Simulation summary

crystal & system & functional & remark & closest approach of the molecule's O to any surface Hf atom [Å] & closest approach of the molecule's H to any surface O atom [Å] & net Bader charge of the adsorbed molecule [e] \\
\hline
amorphous HfO$_2$ film surface with an areal OH density of 6.7/nm² & H2O adsorbed on a full inhibitor layer of 2,2,6,6-tetramethyl-3,5-heptanedione (enol) (bound by Hthd + OH* → C11H19O2* + H2O; 1.7 per nm²), lateral cell area: 1.19 nm² & r²SCAN+rVV10 & one patch of a glass that a learned potential made & 2.35 & 1.85 & -0.01 \\